DFT results

Crystal; Symmetry; Method; E_form [eV per atom]
KBaMg₂AgAs₃; P6₃mc, No. 186; GGA-PBEsol; -0.64